First-principles data

Ag2PS4 (I-42m)
functional: PET-OMat-S (machine-learned potential)
formation enthalpy: -0.14 eV per atom

LaInO3 (lanthanum indate) (#167)
functional: LDA
formation enthalpy: -2.77 eV per atom